Calculated properties

With r2SCAN, we obtain for Na4IrO5 (space group P-1) a minimum iridium–oxygen bond distance d_min of 1.89 Å and a minimum sodium–oxygen bond distance d_min of 2.26 Å.
With r2SCAN, we obtain for elpasolite Cs₂EuF₆K a net magnetization of 0.60 μB per atom.